According to hybrid DFT (HSE06), YTeO (Cmce, no. 64) has an elastic Debye temperature of 268.7 K.